Computed values

Formula & Symmetry & System & Method & Remark & Defect formation enthalpy ΔH$_f$ [eV] \\
\hline
Zr$_2$CuS$_4$ & #141 & neutral S monovacancy (VS), 28-atom supercell, referenced to the pure elements & DFT-LDA & doubtful: it includes the strain energy of another functional's geometry & 4.53 \\
W2MoAl3N6 & P3m1 & neutral W-on-Mo antisite, 48-atom cell, from the pure elements & r2SCAN+rVV10 & doubtful: the cells may differ in a second way, such as a distortion that only some of them made, so their differences needn't come from the stated change & -0.01 \\